DFT results

NbLu2LiO6 [P21/c] | HISS+SOC | calculated direct gap Eg,dir 6.081 eV
Sc3AgAs2Te2 [P-4m2] | HSE06 | calculated direct gap Eg,dir 1.742 eV
Zn5CdS6 [R3], under uniaxial strain of +1.5% in the [11-20] direction | r²SCAN | calculated direct gap Eg,dir 2.435 eV
Cd2HgZnS4 [Pm], +3% biaxial strain in the (001) plane, other dimensions held | LDA | calculated direct gap Eg,dir 0.405 eV
AlAsSiS [P3m1], +1% biaxial strain parallel to (0001) | HSE06+D3 | calculated direct gap Eg,dir 2.610 eV | directional harmonic mean hole mass ⟨1/mh*⟩⁻¹ 0.521 m_0 | median energy of optical transitions 5.815 eV | strain energy 2.212 meV per atom | mean biaxial stress (tension positive) 1.519 GPa
ZnHg3Cd2S6 [P3m1] | r²SCAN | calculated direct gap Eg,dir 0.604 eV
Ba3Hf2S7 [I4/mmm], +1.2% shear strain between [110] and [001] | MS1 | calculated direct gap Eg,dir 1.314 eV
cubic CsPbCl3 [Pm-3m] | r²SCAN | calculated direct gap Eg,dir 2.458 eV
Mg2CaP2 [I4/mmm] | r²SCAN | calculated direct gap Eg,dir 1.596 eV
Cs2UO4 (cesium monouranate) [Cmmm] | HSE06 | calculated direct gap Eg,dir 4.017 eV
VNa3Te4 [R3m], at 4.5 GPa | HSE06 | calculated direct gap Eg,dir 0.594 eV
AlGa2B2As5 [Cm], (010) in-plane biaxial strain of +1%, no out-of-plane cell relaxation | AK13 | calculated direct gap Eg,dir 1.540 eV